formula & symmetry & method & m$_e$* [m_0] \\
\hline
Ni2V4O9 & Cc & r2SCAN+U & 8.30 \\
tetragonal Sr$_2$FeO$_3$Br & P4/nmm, tetragonal & r2SCAN+U+rVV10 & 31.00 \\
tetragonal Ba$_2$MgO$_2$Cl$_2$ & I4/mmm, tetragonal & r²SCAN & 0.51 \\
rhombohedral rubidium copper indium bromide (RbCuIn$_2$Br$_8$) & R$\bar{3}$, rhombohedral & r2SCAN+rVV10 & 0.40 \\
monoclinic C$_4$H$_6$O$_2$N$_2$ & P2$_1$/c, monoclinic & r2SCAN+rVV10 & 2.60 \\
monoclinic CsLa(SeO$_3$)$_2$ & C2/c, monoclinic & r²SCAN & 2.60 \\
orthorhombic C$_3$F$_4$ & Pbcn, orthorhombic & r2SCAN+rVV10 & 0.68 \\
hexagonal sodium chromium phosphide (Na$_6$CrP$_4$) & P6$_3$mc, hexagonal & r²SCAN & 2.90 \\
monoclinic thallium silver scandium bromide (TlAgScBr$_6$) & C2, monoclinic & r2SCAN+rVV10 & 3.80 \\
RbAg2PSe4 & I222 & r2SCAN+rVV10 & 0.68 \\
monoclinic rubidium potassium rhenium oxide (Rb$_4$KReO$_6$) & C2/m, monoclinic & r²SCAN & 1.60 \\
rhombohedral cesium promethium yttrium sulfide (Cs$_4$Pm$_3$YS$_8$) & R$\bar{3}$m, rhombohedral & r2SCAN+rVV10 & 0.50 \\
monoclinic cesium yttrium scandium telluride (Cs$_2$YScTe$_4$) & P2/m, monoclinic & r2SCAN+rVV10 & 0.61 \\
orthorhombic rubidium gadolinium silver sulfide (RbGd$_2$AgS$_4$) & Cmcm, orthorhombic & r2SCAN+rVV10 & 0.98 \\
orthorhombic barium neodymium nickel oxide (BaNd$_2$NiO$_5$) & Immm, orthorhombic & r2SCAN+U & 0.91 \\
Cs2(HF)(HF2)Cl & Fmm2 & r²SCAN & 0.49 \\
tetragonal Mn(BH$_4$)$_2$ & P$\bar{4}$n2, tetragonal & r²SCAN & 3.20 \\
tetragonal Al$_2$Sn(BO$_3$)$_2$F$_2$ & I4$_1$/amd, tetragonal & r²SCAN & 1.40 \\
orthorhombic yttrium chromium sulfide (YCr$_2$S$_4$) & Imma, orthorhombic & r²SCAN & 0.91 \\
monoclinic manganese palladium bromide (MnPdBr$_6$) & C2/m, monoclinic & r2SCAN+U+rVV10 & 0.81 \\
trigonal cesium calcium cadmium fluoride (Cs$_3$Ca$_2$CdF$_9$) & P$\bar{3}$m1, trigonal & r²SCAN & 0.68 \\
TlMnBr2Cl & P4/mmm & r2SCAN+U+rVV10 & 0.36 \\
rhombohedral potassium plutonium bromide (KPu$_4$Br$_8$) & R$\bar{3}$m, rhombohedral & r2SCAN+rVV10 & 16.00 \\
BiF3 & Imm2 & r2SCAN+rVV10 & 1.20 \\